| compound | system | functional | remark | isotropic ⁴⁵Sc hyperfine coupling constant A_iso [MHz] | b(⁴⁵Sc) (where A∥ = a + 2b) [MHz] |
|---|---|---|---|---|---|
| w-AlN | (Li_Al + Sc_Al) complex, charge 0, spin 1, about Cs symmetry, nucleus: Sc with 5 N at 2.02 to 2.88 Å, part of the defect, 4.42 Å from the atom with the most spin | r2SCAN on HSE06 geometries | transition-metal guests' couplings missed their lab check | 2.43 | 2.83 |
| 4H-SiC | (Sc_Si + Si_C) complex, 4H polytype, charge 0, spin 1/2, on the quasi-cubic site of C and the quasi-cubic site of Si, about C3v symmetry, nucleus: Sc with 4 C at 2.07 to 2.28 Å and 4 Si at 2.53 to 2.63 Å, part of the defect, 2.53 Å from the atom with the most spin | DD-PBE0 on HSE06 geometries | transition-metal guests' couplings missed their lab check | 30.7 | 26.8 |